Computed values

Calculations on PbMnF6 [Fm-3m, no. 225] with r2SCAN+U shifted to the HSE06 gap yield a refractive index n (λ → ∞) of 1.69, an ion-clamped dielectric constant of 2.86, an index of refraction n for 589 nm light of 1.76, a reciprocal dispersive power of 13, a direct-transition absorption onset at α = 1 × 10⁴ cm⁻¹ of 3.88 eV and a calculated absorption threshold measured from the band-gap energy of 0.00 eV. Calculations on Sr3CoNbO7 [I4_1cd, no. 110] with r2SCAN+U yield a magnitude of C_Q(Nb) of 55.8 MHz and a Nb NQR frequency ν_NQR (highest line) of 9.30 MHz. With r2SCAN+U shifted to the HSE06 gap, we obtain for Ba3Fe2O8 [C2/m, no. 12] a calculated absorption threshold measured from the band-gap energy of 0.30 eV, a direct-transition absorption onset at α = 10 × 10⁴ cm⁻¹ of 1.95 eV, an α_dir(589 nm) of 19 per μm and a η_max of an ideal 0.5 μm thick solar cell (direct transitions only) of 18.7 %. With r2SCAN, we obtain for NbV3C2 [Imma, no. 74] a spectral reflectance R(λ) at 450 nm of 51 %, a spectral reflectance R(λ) at 550 nm of 53 %, a spectral reflectance R(λ) at 633 nm of 53 % and a spectral reflectance R(λ) at 650 nm of 53 %. Calculations on K3La2PaSe6 [C2/m, no. 12] with r2SCAN+rVV10 yield a PDOS(E_F) of lanthanum 5d orbitals per eV per atom of La of 0.79, a PDOS(E_F) of lanthanum 4f orbitals per eV per atom of La of 0.084, a PDOS(E_F) of protactinium 6d orbitals per eV per atom of Pa of 0.52, a PDOS(E_F) of protactinium 5f orbitals per eV per atom of Pa of 2.71 and a PDOS(E_F) of selenium 4p orbitals per eV per atom of Se of 0.058. With r2SCAN, we obtain for SrCa3Ag4 [Pmm2, no. 25] an interband imaginary permittivity ε″ at 0.5 eV of 46, an interband imaginary permittivity ε″ at 0.75 eV of 43, an interband imaginary permittivity ε″ at 1 eV of 24, an interband imaginary permittivity ε″ at 1.25 eV of 16, an interband imaginary permittivity ε″ at 1.5 eV of 12 and an interband imaginary permittivity ε″ at 2 eV of 8.7. Calculations on CsCe2Te6 [Amm2] with r2SCAN+rVV10 yield a mean Cs Bader volume of 39.5 Å³, a mean Ce Bader volume of 21.0 Å³ and a mean Te Bader volume of 40.8 Å³. With HSE06, we obtain for Rb3BiO3 [P213] a calculated direct gap E_g^dir of 4.31 eV, a calculated band gap with SOC of 4.22 eV and a calculated lowest direct bandgap including spin-orbit interaction of 4.22 eV.